First-principles data

Within DFT (r2SCAN), the (001) surface of GaZr4P2Te4 (space group P2/m) is found to have a work function of 4.2 eV.

Within DFT (r2SCAN), the (100) surface of ZrGa3 (space group I4/mmm) is found to have a work function of 4.1 eV.